First-principles data

formula & symmetry & theory & B/G & v$_l$ [km s⁻¹] & transverse sound velocity [km s⁻¹] & mean sound speed [km s⁻¹] & Debye temperature T$_D$ [K] & minimum lattice thermal conductivity [W m⁻¹ K⁻¹] \\
\hline
monoclinic tetracalcium diphosphate monoxide & P2$_1$ & DFT (r2SCAN) & 1.89 & 6.85 & 3.82 & 4.25 & 536 & 1.4 \\